| Compound | Space group | System | Method | Density of states within about 0.2 eV of the Fermi level [states/eV per atom] |
|---|---|---|---|---|
| ZnIr2Sn2 | P-3m1 | on the lattice of MgIr2Sn2 | HSE06 hybrid DFT | 0.317 |